Computed values

Formula; Symmetry; Case; Functional; Remark; VBM depth below vacuum [eV]
LiNaTe; P4/nmm; (100) surface plane, d_slab = 9.0 Å; r2SCAN+rVV10; -; 4.66
KCs₂I₃; P3̄m1; (112̄0) surface plane, d_slab = 5.2 Å; DFT (PBEsol); -; 5.44
Ca₂SrTe₃; Immm; (010) surface plane, d_slab = 12.8 Å; optB88-vdW; -; 4.79
CaRbCsCl₄; I4mm; (100) surface plane, d_slab = 5.3 Å; r2SCAN meta-GGA; -; 6.66
NiMgO₃; R3̄; (0001) surface plane, d_slab = 9.0 Å; r2SCAN meta-GGA; -; 8.06
W₂SeTe₃; -; freestanding sheet; r2SCAN meta-GGA; doubtful; 4.78
AlAuS₂; P2/c; (010) surface plane, d_slab = 10.6 Å; mTASK; -; 5.29
WSTe; P6₃mc; freestanding sheet, 2-layer stack; HSE06@PBE; doubtful; 3.34